formula	symmetry	method	remark	3D percolation barrier for vacancy-mediated F migration [eV]
NiPdF6	R-3, no. 148	r2SCAN+U (on a learned potential's structures, which DFT didn't relax again where its forces were small, with any size correction from that potential's own relaxations)	here with no correction for the supercell's size	1.45